First-principles data

MACE-MPA-0 (machine-learned potential) run on CeIn6LaPt2 (Amm2) (remark: doubtful: the cell and its end members may not have kept one structure) finished: energy of mixing ΔE_mix (reference states: LaPtIn3 and CePtIn3, both in space group I4mm) = 0.751 meV atom⁻¹